r2SCAN gives Al substituting for Hf at the (011) twin boundary in monoclinic HfO2 (charge -1, one solute atom per 1.13 nm²) (remark: not checked against measurements; no finite-size charge correction; the two grains differ in potential) an impurity segregation energy at the most favourable site with respect to a substitutional lattice site in bulk HfO2 (negative = exothermic) of -1.46 eV.